First-principles data

Formula	Space group	System	Functional	Remark	Result
the aqueous cleavage of the Si-Ge bond of Si(GeH3)(OH)2-GeH3 (a cluster model of SiGe) by HF2⁻	-	no further explicit waters, etchant at 1 mol/L, associative path	PBE0-D3(BJ)/SMD//B3LYP-D4	this method missed its lab check; with so few waters the separated reactants lie too high, so the etchant seems too reactive	Gibbs energy of the reactant complex relative to the separated reactants (25 °C) -3.9 kJ/mol; Gibbs energy of the first transition state relative to the separated reactants (Si-F forms, 25 °C) 41.2 kJ/mol; Gibbs energy of the first intermediate relative to the separated reactants (adduct, 25 °C) 19.6 kJ/mol; Gibbs energy of the second transition state relative to the separated reactants (Si-Ge breaks, 25 °C) 25.1 kJ/mol; Gibbs energy of the second intermediate relative to the separated reactants (with the bond broken and a new group on the center, 25 °C) 13.7 kJ/mol; Gibbs energy of the third transition state relative to the separated reactants (2 H transfers, 25 °C) 10.0 kJ/mol
reaction Ru(PhEt)(chd)* + O* → Ru(cyclo[CH2CHCHCHCHCH])(PhEt)* + OH* on Ru(0001) precovered with 7.5 O per nm²	-	1.59 nm² cell, PhEt: ethylbenzene, chd: 1,3-cyclohexadiene	optB88-vdW//rev-vdW-DF2	the same calculation in rev-vdW-DF2 missed its lab check on clean surfaces' barriers	activation barrier from the separately adsorbed reactants 0.78 eV
gas-phase reaction GaEt3(py) → GaEt3 + pyridine	-	py: pyridine	PBE0-D3(BJ)	this method missed its lab check	bond dissociation enthalpy at 298 K 78.5 kJ/mol; reaction entropy at 298 K and 1 bar 164 J/(mol K)
RhAl	Pm-3m	Si on Rh's site at the antiphase boundary on (110), with a shift of 1/2[1-11], after sliding sideways from the ideal structure	r2SCAN	-	Bader charge of Si (on the site nearest the fault plane) -0.94 e; distance from Si to its nearest atom (on the site nearest the fault plane) 2.523 Å; Bader charge of Si (far from the fault) -1.22 e; distance from Si to its nearest atom (far from the fault) 2.619 Å; relaxation volume (far from the fault) 3.1 Å³